compound, symmetry, case, theory, calculated bandgap [eV]
Ba2CuAuO4, P4/mmm, -, HISS, 0.0
La3O4At, P4/mmm, -, LDA, 2.6
Mg2CuAgAl2, C2/m, -, HISS, 0.0
Ca2WSeO8, I-4, -, HSE06, 5.9
MgCd4Se5, I-4, -, HSE06, 1.9
In3AlSb4, Pmm2, -, M06-SX, 0.8
Be3MgSeTe3, R3m, -0.8% uniaxial strain parallel to [0001], RS-DDH, 2.5
Cd4Zn3S5Te2, R3m, -0.5% (0001) biaxial strain, HSE06, 0.5